DFT results

[HSE] V_O defect in the interface region of a-ZrO₂ on a-SiO₂, a-ZrO₂ side, 4.0 Å from interface 2, site with 3 Zr nearest neighbors (remark: one site in one model; this method missed its lab check): one third of the trace of the 91Zr hyperfine tensor A, atom with the most spin, charge state +1 = -180.7 MHz